{"compound": "La3Pd2Sn4", "space_group": "C2/m", "system": "Sr substituting for La (8-fold site), 1 in 12", "method": "DFT-r2SCAN", "substitutional energy [eV]": 0.4}
{"compound": "monoclinic Ti8Ir2Ga", "space_group": "C2/m, no. 12", "system": "(110) face, 4.1 Å thick", "method": "DFT-r2SCAN", "work function φ [eV]": 3.4}
{"compound": "monoclinic Ti8Ta2Al4C5Cl", "space_group": "Cm, no. 8", "system": "large pair separation", "method": "DFT-r2SCAN", "d_min(Cl–Cl) [Å]": 7.467}
{"compound": "Ga4Bi3SbS8", "space_group": "R-3m", "method": "DFT-HSE06", "computed VBM–CBM gap [eV]": 0.0}
{"compound": "Ti5Ru4Cu", "space_group": "P4/m", "system": "(110) surface, 14.4 Å film", "method": "DFT-PBEsol", "remark": "doubtful: the cells may differ in a second way, such as a distortion that only some of them made, so their differences needn't come from the stated change", "specific surface energy [J/m2]": 3.0}
{"compound": "Ga5AlP2Sb4", "space_group": "P1", "system": "neutral Ga vacancy (site 1 of 3), 24-atom cell, from the pure elements", "method": "DFT-r2SCAN", "energy of formation [eV]": 2.7}
{"compound": "tetragonal CaCuPtGe2", "space_group": "I-4m2, no. 119", "method": "rev-vdW-DF2", "DOS near E_F (about ±0.2 eV) [states/eV per atom]": 0.456}
{"compound": "HfSeHBr", "space_group": "R3m", "system": "sheet, 2 layers", "method": "r2SCAN+SOC", "remark": "doubtful", "IP [eV]": 6.3}